Calculated properties

Compound & Space group & System & Method & Remark & Result \\
\hline
amorphous mixed oxide of indium, gallium and zinc in the atomic proportions 2:2:1 & - & In atom (bonded to 5 O; 2.84 Å from the defect) at interstitial H (charge -1; as H on metal; nearest metals Zn at 1.6 Å, In at 2.1 Å, Ga at 2.7 Å, In at 2.8 Å and In at 3.3 Å) & LAK on r2SCAN geometries & such values missed their lab check, which had only other elements; a learned potential made the glass; usually not the lowest form at this charge; includes a lasting rearrangement of the glass & ¹¹⁵In quadrupolar coupling constant C_Q -225 MHz \\
a-InGaZnO$_{4}$ & - & In atom (bonded to 6 O; 3.63 Å from the defect) at interstitial H (charge +1; as a hydroxyl; nearest metals In at 2.6 Å, In at 2.7 Å, Ga at 3.0 Å, Ga at 3.0 Å and Zn at 3.4 Å) & HSE06 on r2SCAN geometries & such values missed their lab check, which had only other elements; a learned potential made the glass & ¹¹⁵In quadrupolar coupling constant C_Q -127 MHz \\
amorphous SiO$_{2}$ surface with an OH density of 4.1 nm⁻² & - & reaction Ru(dmbd)(CO)3 → Ru(dmbd)(CO)2* + CO (Ru(dmbd)(CO)3 = tricarbonyl(2,3-dimethylbutadiene)ruthenium) at a full inhibitor layer of butylphosphonic acid (bound by BuPO3H2 + OH* → PC4H10O3* + H2O; 3.4 per nm²), supercell area 1.45 nm², p$_{gas}$ = 10 Pa & transition-state theory on HSE06-D3(BJ)//r2SCAN+rVV10 & not checked against measurements; from a constrained structure, not a true saddle; one patch of a glass that a learned potential made; the final products' energy is unknown; the slab has a lower form; with estimated vibrations & base-10 logarithm of the per-site net rate in s⁻¹ at 150 °C, assuming no competing reactions -60.4; base-10 logarithm of the per-site net rate in s⁻¹ at 250 °C, assuming no competing reactions -49.0; base-10 logarithm of the per-site net rate in s⁻¹ at 350 °C, assuming no competing reactions -41.3 \\
otherwise H-passivated Si(001)-2×1 surface with Ge as the topmost atomic layer & - & reaction Cl* + H* → HCl(g) (recombinative desorption; both atoms leave one Ge atom) with both atoms from the first of two neighbouring top atoms that aren't dimerised (GeH-Cl and GeH-H), A = 2.36 nm² per surface cell & transition-state theory on rev-vdW-DF2//r2SCAN+rVV10 & r2SCAN+rVV10 missed its lab check on barriers & log k (base 10, s⁻¹), 400 °C 2.1; log k (base 10, s⁻¹), 600 °C 4.8; log k (base 10, s⁻¹), 800 °C 6.5; log k (base 10, s⁻¹), 1000 °C 7.7 \\
aqueous cleavage of the Zn-O bond of Zn(OH)(H2O)2-OGa(OH)2(H2O) (a cluster model of an oxide of In, Ga, Zn or Sn, such as IGZO or ITO) by F⁻ & - & 3 extra explicit H2O, [etchant] = 1 M, incoming ligand coordinates to the metal first & PBE0-D3(BJ)/SMD//B3LYP-D4 & this method missed its lab check; the metal has fewer neighbors than in many solids, so may react far more easily than its film; the metal may hold too few waters; ωB97M-V's barriers on metals are below measured ones; forms with a further bridge, which can be much lower, were left out & overall free-energy barrier ΔG‡ (25 °C, largest climb from the reactants or any earlier minimum) 33.0 kJ/mol; log10 of the pseudo-first-order Eyring rate constant per bond in s⁻¹ at 25 °C and 1 mol/L etchant 7.0 \\
surface reaction RuCl₄(ads) + Si(CH₃)₃(ads) → RuCl₃(ads) + SiCl(CH₃)₃(ads) on Ru(0001) & - & - & rev-vdW-DF2 & this method puts whole depositions too far uphill & energy change of the surface reaction, each species adsorbed on its own 1.16 eV \\
Pt_Mo in free-standing monolayer 2H-MoSe$_{2}$ & - & - & dielectric-dependent range-separated hybrid r2SCAN & such values missed their lab check & (+/2+) charge transition level above the VBM -0.12 eV; (+/2+) charge transition level below the CBM 2.55 eV; absolute (+2/+1) transition level (vacuum level = 0) -6.10 eV; (0/+) charge transition level above the VBM 0.60 eV; donor ionization energy (0/+) 1.83 eV; absolute (+1/0) transition level (vacuum level = 0) -5.38 eV \\
beta-Ga2O3 & C2/m & Sn migration by the interstitial mechanism, path: the lowest for long-range travel along one line, charge +2 & DFT-PBEsol & a rival form or path lies close; not checked against measurements & migration volume (positive if pressure raises the barrier) 1.3 Å^3; strain derivative of the migration barrier for biaxial strain in the (001) plane (tensile positive) 54 meV/%; strain derivative of the migration barrier for uniaxial stress along [100] (tensile strain positive) -64 meV/% \\
short-circuited Pt(001)/PbTiO$_{3}$(001)/Pt(001) capacitor with a tetragonal P4mm film & - & 17 cation planes thick, ending in TiO2, at -1% biaxial strain, fcc Pt strained to fit the film, abrupt single-domain model, planes counted from the interface that the polarization points away from & r2SCAN+rVV10 & not checked against measurements & out-of-plane polar cation–anion displacement in cation layer 13 0.39 angstrom; out-of-plane polar cation–anion displacement in cation layer 14 0.55 angstrom; out-of-plane polar cation–anion displacement in cation layer 15 0.40 angstrom; out-of-plane polar cation–anion displacement in cation layer 16 0.52 angstrom; out-of-plane polar cation–anion displacement in cation layer 17 0.49 angstrom \\
an N vacancy near the interface of pseudomorphic Al0.25Ga0.75N on GaN(0001) & - & 6.1 Å into the Al0.25Ga0.75N from interface 1, the Ga face, (0001), of GaN against Al0.25Ga0.75N, at a site bonded to 1 Al + 3 Ga & HISS & one site in one model; the same calculation in HSE06 missed its lab check & Fermi level position above the GaN VBM where the stable charge state changes between +3 and +1 0.93 eV; Fermi level position above the GaN VBM where the stable charge state changes between +1 and 0 3.66 eV; Fermi level position above the GaN VBM where the stable charge state changes between 0 and -1 3.84 eV \\
H-decorated In vacancy near the interface of amorphous HfO$_{2}$ on amorphous In$_{2}$O$_{3}$ & - & 3.0 angstroms inside the In$_{2}$O$_{3}$ (amorphous) from interface 1 & HISS & one site in one model; a metastable level in HSE06; includes a wider rearrangement of the stack; a broken-symmetry spin state; its depth differs with its charge; the same calculation in HSE06 missed its lab check & trap energy E$_{T}$ − E$_{V}$ for the +4/+3 transition, with respect to the a-In$_{2}$O$_{3}$ valence band 1.76 eV; trap energy E$_{T}$ − E$_{V}$ for the +3/+2 transition, with respect to the a-In$_{2}$O$_{3}$ valence band 1.34 eV \\
H/Si(001)-(2×1) with ε∥ = −3.0% & - & reaction Sn (second layer) + Si (top layer) → Sn (top layer) + Si (second layer) (direct exchange between the top two layers; the two bonded atoms swap places directly, with no adatom or vacancy to help), A = 2.22 nm² per surface cell & transition-state theory on r2SCAN+rVV10 & not checked against measurements & log k (base 10, s⁻¹), 400 °C -4.2; log k (base 10, s⁻¹), 600 °C -0.1; log k (base 10, s⁻¹), 800 °C 2.6; log k (base 10, s⁻¹), 1000 °C 4.4 \\